At the r2SCAN level, cubic perovskite AlBiO3 [Pm-3m] (at 2.5 GPa) (remark: doubtful) shows a hole mass (harmonic mean over directions) of 1.200 m_e.